Relaxed structures from a DFT study of ZnEt2 adsorbed on fluorinated hexagonal La2O3(0001), with 15.0 F per nm²

They can include metastable forms and reference structures, such as a clean host or a free molecule. Learned potentials proposed many of the starting structures, and made any amorphous part.

A slab (C4F18H10La36O45Zn), relaxed in r2SCAN+rVV10 with the first 45 atoms held:
114
Lattice="11.7859 0 0 -5.893 10.2069 0 0 0 35" pbc="T T F"
O 1.963 1.134 5
O 5.891 1.134 5
O 9.82 1.134 5
O -0.001 4.536 5
O 3.927 4.536 5
O 7.856 4.536 5
O -1.966 7.938 5
O 1.963 7.938 5
O 5.891 7.938 5
La -0.001 2.267 5.603
La 3.928 2.267 5.603
La 7.856 2.267 5.603
La -1.965 5.67 5.603
La 1.963 5.67 5.603
La 5.892 5.67 5.603
La -3.93 9.072 5.603
La -0.001 9.072 5.603
La 3.928 9.072 5.603
O 3.926 0 7.106
O 7.855 0 7.106
O 11.784 0 7.106
O 1.962 3.402 7.106
O 5.891 3.402 7.106
O 9.82 3.402 7.106
O -0.002 6.805 7.106
O 3.926 6.805 7.106
O 7.855 6.805 7.106
La 1.96 1.131 8.585
La 5.888 1.131 8.585
La 9.817 1.131 8.585
La -0.005 4.533 8.585
La 3.924 4.533 8.585
La 7.853 4.533 8.585
La -1.969 7.936 8.585
La 1.96 7.936 8.585
La 5.888 7.936 8.585
O -0.004 2.265 9.241
O 3.924 2.265 9.241
O 7.853 2.265 9.241
O -1.968 5.668 9.241
O 1.96 5.668 9.241
O 5.889 5.668 9.241
O -3.933 9.07 9.241
O -0.004 9.07 9.241
O 3.924 9.07 9.241
O 2.004 1.1 10.957
O -2.037 7.899 10.973
O 5.878 7.995 10.976
O 9.704 1.042 11.115
O 5.891 1.283 11.115
O 3.964 4.526 11.146
O 7.942 4.473 11.145
O -0.01 4.564 11.12
O 1.984 7.91 11.133
La 0.025 2.177 11.749
La 7.877 2.246 11.745
La 3.815 2.259 11.671
La -1.91 5.741 11.718
La 5.972 5.784 11.713
La 3.94 8.983 11.687
La -3.928 9.087 11.732
La -0.104 9.1 11.745
La 1.967 5.639 11.753
O 1.746 3.011 13.181
O -0.303 7.212 13.199
O 4.474 6.728 13.262
O 0.309 0.002 13.404
O -4.066 7.223 13.395
O -2.143 10.014 13.372
O 1.158 9.962 13.525
O -1.293 2.843 13.554
F 6.221 4.347 13.661
F 4.329 2.546 14.067
F 3.663 9.215 14.142
F -2.141 5.32 14.21
O 1.952 5.71 14.154
F 7.851 2.399 14.348
La 2.181 1.186 14.763
La 0.178 4.292 14.831
La -2.073 7.788 14.762
La 5.835 8.138 14.77
La 3.997 4.925 14.916
La 1.614 7.92 14.85
La 5.924 1.009 15.133
La 9.969 1.206 15.109
La 7.794 4.55 15.578
F -3.901 9.115 15.643
F 0.246 2.093 15.867
F 2.345 3.577 15.914
F 5.978 6.007 15.919
F -0.139 6.428 15.854
F -0.284 8.998 15.887
F 3.577 7.084 15.961
F 5.868 3.291 16.127
F 7.973 0.268 16.157
F 3.91 0.918 16.289
F 9.746 3.393 16.288
F 5.199 9.774 16.311
F -3.046 6.449 16.491
H 7.79 2.249 17.68
H 0.328 4.726 17.805
H 7.001 4.765 18.067
H -0.213 7.204 18.204
Zn -2.127 4.731 18.416
C 7.527 2.72 18.633
C 7.772 4.234 18.647
C -0.241 5.072 18.678
H 6.484 2.461 18.837
C 0.12 6.527 18.992
H 1.201 6.664 19.109
H 8.146 2.219 19.38
H 0.095 4.42 19.493
H 7.569 4.612 19.657
H -0.346 6.861 19.922

A slab (C4F18H10La36O45Zn), relaxed in r2SCAN+rVV10 with the first 45 atoms held:
114
Lattice="11.7859 0 0 -5.893 10.2069 0 0 0 35" pbc="T T F"
O 1.963 1.134 5
O 5.891 1.134 5
O 9.82 1.134 5
O -0.001 4.536 5
O 3.927 4.536 5
O 7.856 4.536 5
O -1.966 7.938 5
O 1.963 7.938 5
O 5.891 7.938 5
La -0.001 2.267 5.603
La 3.928 2.267 5.603
La 7.856 2.267 5.603
La -1.965 5.67 5.603
La 1.963 5.67 5.603
La 5.892 5.67 5.603
La -3.93 9.072 5.603
La -0.001 9.072 5.603
La 3.928 9.072 5.603
O 3.926 0 7.106
O 7.855 0 7.106
O 11.784 0 7.106
O 1.962 3.402 7.106
O 5.891 3.402 7.106
O 9.82 3.402 7.106
O -0.002 6.805 7.106
O 3.926 6.805 7.106
O 7.855 6.805 7.106
La 1.96 1.131 8.585
La 5.888 1.131 8.585
La 9.817 1.131 8.585
La -0.005 4.533 8.585
La 3.924 4.533 8.585
La 7.853 4.533 8.585
La -1.969 7.936 8.585
La 1.96 7.936 8.585
La 5.888 7.936 8.585
O -0.004 2.265 9.241
O 3.924 2.265 9.241
O 7.853 2.265 9.241
O -1.968 5.668 9.241
O 1.96 5.668 9.241
O 5.889 5.668 9.241
O -3.933 9.07 9.241
O -0.004 9.07 9.241
O 3.924 9.07 9.241
O 2.003 1.1 10.964
O -2.037 7.906 10.972
O 5.871 7.999 10.974
O 9.709 1.042 11.123
O 5.893 1.27 11.128
O 3.956 4.52 11.148
O 7.949 4.482 11.129
O -0.005 4.562 11.112
O 1.981 7.91 11.126
La 0.028 2.184 11.748
La 3.819 2.256 11.673
La 7.874 2.262 11.722
La -1.903 5.748 11.71
La 5.975 5.785 11.703
La 3.938 8.98 11.698
La -3.934 9.082 11.735
La 1.963 5.646 11.754
La -0.101 9.086 11.763
O 1.77 3.029 13.179
O 4.453 6.701 13.237
O -0.317 7.198 13.206
O -4.085 7.189 13.374
O -2.171 9.988 13.376
O -5.611 10.195 13.423
O -1.275 2.855 13.559
F 6.194 4.232 13.573
O 1.129 9.873 13.599
F 4.323 2.502 14.096
F -2.116 5.322 14.182
O 1.921 5.714 14.179
F 3.642 9.174 14.16
F 7.852 2.34 14.262
La 2.172 1.175 14.76
La 3.958 4.872 14.832
La -2.088 7.788 14.769
La 5.825 8.1 14.788
La 0.157 4.274 14.851
La 1.587 7.894 14.923
La 9.955 1.188 15.099
La 5.922 0.986 15.168
La 7.811 4.524 15.464
F -3.936 9.124 15.632
F 5.931 5.89 15.761
F 0.227 2.055 15.878
F 2.327 3.561 15.921
F -0.215 6.39 15.886
F 3.649 7.046 15.943
F -0.31 8.979 15.937
F 7.971 0.391 16.207
F 6.02 3.203 16.199
F 3.885 0.9 16.294
F 9.656 3.342 16.27
F -3.226 6.47 16.377
F 5.067 9.699 16.365
H 6.697 7.75 17.54
H 1.844 6.087 17.64
H 1.886 8.713 17.63
H 6.053 5.332 18.206
Zn 4.225 7.908 18.24
C 6.117 7.513 18.438
C 2.298 8.09 18.436
C 1.597 6.725 18.498
H 0.506 6.807 18.525
C 6.449 6.086 18.893
H 7.53 5.925 18.977
H 6.498 8.224 19.182
H 2.055 8.658 19.34
H 1.906 6.165 19.384
H 6.016 5.862 19.871

A slab (C4F18H10La36O45Zn), relaxed in r2SCAN+rVV10 with the first 45 atoms held:
114
Lattice="11.7859 0 0 -5.893 10.2069 0 0 0 35" pbc="T T F"
O 1.963 1.134 5
O 5.891 1.134 5
O 9.82 1.134 5
O -0.001 4.536 5
O 3.927 4.536 5
O 7.856 4.536 5
O -1.966 7.938 5
O 1.963 7.938 5
O 5.891 7.938 5
La -0.001 2.267 5.603
La 3.928 2.267 5.603
La 7.856 2.267 5.603
La -1.965 5.67 5.603
La 1.963 5.67 5.603
La 5.892 5.67 5.603
La -3.93 9.072 5.603
La -0.001 9.072 5.603
La 3.928 9.072 5.603
O 3.926 0 7.106
O 7.855 0 7.106
O 11.784 0 7.106
O 1.962 3.402 7.106
O 5.891 3.402 7.106
O 9.82 3.402 7.106
O -0.002 6.805 7.106
O 3.926 6.805 7.106
O 7.855 6.805 7.106
La 1.96 1.131 8.585
La 5.888 1.131 8.585
La 9.817 1.131 8.585
La -0.005 4.533 8.585
La 3.924 4.533 8.585
La 7.853 4.533 8.585
La -1.969 7.936 8.585
La 1.96 7.936 8.585
La 5.888 7.936 8.585
O -0.004 2.265 9.241
O 3.924 2.265 9.241
O 7.853 2.265 9.241
O -1.968 5.668 9.241
O 1.96 5.668 9.241
O 5.889 5.668 9.241
O -3.933 9.07 9.241
O -0.004 9.07 9.241
O 3.924 9.07 9.241
O 2.004 1.105 10.953
O -2.035 7.896 10.978
O 5.874 7.993 10.976
O 9.704 1.038 11.111
O 5.893 1.278 11.117
O 3.971 4.526 11.147
O 7.936 4.478 11.146
O -0.013 4.573 11.116
O 1.982 7.905 11.134
La 0.02 2.179 11.741
La 7.885 2.249 11.74
La 3.818 2.256 11.665
La 1.971 5.631 11.749
La -1.916 5.735 11.726
La 5.971 5.789 11.723
La 3.939 8.983 11.696
La -3.933 9.092 11.727
La -0.099 9.096 11.741
O 1.741 3.025 13.166
O -0.311 7.205 13.22
O 4.471 6.734 13.272
O 0.288 0.014 13.385
O -4.072 7.268 13.384
O -2.123 10.033 13.367
O -1.317 2.88 13.516
O 1.18 9.95 13.518
F 6.237 4.424 13.728
F 4.338 2.585 14.05
F -2.182 5.349 14.25
O 1.944 5.716 14.153
F 3.658 9.203 14.159
F 7.827 2.428 14.315
La -2.083 7.82 14.749
La 2.173 1.219 14.75
La 0.149 4.311 14.811
La 5.839 8.144 14.78
La 3.993 4.94 14.926
La 1.605 7.91 14.851
La 5.914 1.012 15.098
La 9.946 1.222 15.082
F -3.911 9.164 15.613
La 7.793 4.535 15.658
F 0.23 2.111 15.829
F 2.328 3.589 15.905
F -0.148 6.409 15.915
F -0.282 9.005 15.878
F 5.952 6.013 15.978
F 3.557 7.086 15.979
F 5.875 3.251 16.148
F 7.953 0.383 16.178
F 3.905 0.94 16.264
F 9.729 3.372 16.257
F 5.184 9.799 16.294
F -3.197 6.577 16.459
H -2.602 8.957 17.928
H 6.801 3.975 18.132
H 6.629 8.802 18.082
H 8.566 4.149 18.25
Zn 7.462 6.476 18.531
C 7.606 4.515 18.649
C -4.503 8.371 18.848
C -3.158 9.107 18.856
H -3.285 10.188 18.968
H -2.515 8.771 19.673
H 6.761 8.532 19.797
C 7.542 4.108 20.133
H 7.644 3.028 20.267
H 6.593 4.403 20.583
H 8.335 4.584 20.712

A slab (C4F18H10La36O45Zn), relaxed in r2SCAN+rVV10 with the first 45 atoms held:
114
Lattice="11.7859 0 0 -5.893 10.2069 0 0 0 35" pbc="T T F"
O 1.963 1.134 5
O 5.891 1.134 5
O 9.82 1.134 5
O -0.001 4.536 5
O 3.927 4.536 5
O 7.856 4.536 5
O -1.966 7.938 5
O 1.963 7.938 5
O 5.891 7.938 5
La -0.001 2.267 5.603
La 3.928 2.267 5.603
La 7.856 2.267 5.603
La -1.965 5.67 5.603
La 1.963 5.67 5.603
La 5.892 5.67 5.603
La -3.93 9.072 5.603
La -0.001 9.072 5.603
La 3.928 9.072 5.603
O 3.926 0 7.106
O 7.855 0 7.106
O 11.784 0 7.106
O 1.962 3.402 7.106
O 5.891 3.402 7.106
O 9.82 3.402 7.106
O -0.002 6.805 7.106
O 3.926 6.805 7.106
O 7.855 6.805 7.106
La 1.96 1.131 8.585
La 5.888 1.131 8.585
La 9.817 1.131 8.585
La -0.005 4.533 8.585
La 3.924 4.533 8.585
La 7.853 4.533 8.585
La -1.969 7.936 8.585
La 1.96 7.936 8.585
La 5.888 7.936 8.585
O -0.004 2.265 9.241
O 3.924 2.265 9.241
O 7.853 2.265 9.241
O -1.968 5.668 9.241
O 1.96 5.668 9.241
O 5.889 5.668 9.241
O -3.933 9.07 9.241
O -0.004 9.07 9.241
O 3.924 9.07 9.241
O 2.005 1.101 10.954
O -2.033 7.901 10.977
O 5.879 7.989 10.974
O 9.707 1.036 11.104
O 5.89 1.283 11.116
O 3.965 4.527 11.143
O -0.013 4.573 11.118
O 1.982 7.909 11.135
O 7.937 4.476 11.158
La 0.019 2.178 11.74
La 7.886 2.241 11.737
La 3.814 2.259 11.672
La -1.915 5.742 11.716
La 5.964 5.786 11.724
La 3.943 8.98 11.693
La -3.934 9.089 11.729
La -0.099 9.103 11.74
La 1.971 5.635 11.753
O 1.737 3.024 13.153
O -0.292 7.227 13.218
O 4.462 6.747 13.261
O -4.072 7.232 13.392
O -2.133 10.041 13.37
O -5.586 10.204 13.382
O -1.323 2.862 13.525
O 1.164 9.969 13.524
F 6.184 4.409 13.732
F 4.33 2.591 14.079
F 3.655 9.234 14.143
F -2.121 5.358 14.214
O 1.947 5.714 14.166
F 7.812 2.434 14.306
La 2.161 1.207 14.747
La 0.151 4.305 14.814
La -2.077 7.826 14.759
La 1.6 7.926 14.839
La 5.829 8.147 14.78
La 3.968 4.948 14.956
La 5.912 1.023 15.108
La 9.931 1.23 15.107
La 7.818 4.593 15.564
F -3.913 9.158 15.628
F 0.214 2.107 15.841
F 2.302 3.543 15.859
F -0.139 6.416 15.907
F 3.58 7.147 15.942
F -0.28 9.017 15.884
F 5.94 6.003 15.987
F 7.943 0.376 16.186
F 5.939 3.255 16.243
F 3.899 0.947 16.277
F 9.7 3.392 16.257
F 5.185 9.799 16.295
F -3.191 6.559 16.405
H 3.214 5.164 17.56
H 3.311 2.627 18.111
H 8.373 4.277 18.095
Zn 5.689 4.644 18.248
C 3.757 4.75 18.418
C 3.13 3.416 18.842
C 7.57 4.588 18.778
H -3.742 6.722 18.799
H 2.046 3.497 18.971
H 3.589 5.508 19.193
H 7.562 3.759 19.501
C 7.997 5.881 19.49
H 3.542 3.074 19.795
H -2.804 5.783 19.956
H 7.29 6.147 20.28
